First-principles data

* TiNbMoCo (Imm2), (010) surface, 4.3 Å film: HSE06 calculated bandgap energy 0.00 eV
* Ti₂RhSi₂ (C2/m), (100) facet, d_slab = 8.6 Å: PBEsol calculated bandgap energy 0.00 eV
* MgGa₂, (0001)-oriented slab, t ≈ 10 Å, outermost Ga atoms replaced with Al: r2SCAN calculated bandgap energy 0.00 eV
* AgInZrTe₃ (P2₁/m): LDA calculated bandgap energy 0.00 eV
* Pb₃Se₂Te (P3̄m1), (112̄0) facet, d_slab = 8.8 Å: r²SCAN+rVV10 calculated bandgap energy 1.31 eV
* CrPd₂Au₆ (C2/m): r2SCAN (remark: not the ground state) calculated bandgap energy 0.00 eV
* CaAgAl₃ (I4mm): v2-sregTM calculated bandgap energy 0.00 eV
* Mg₃Y₂Au₄ (P3̄m1), (101̄0) facet, d_slab = 12.3 Å: PBEsol calculated bandgap energy 0.00 eV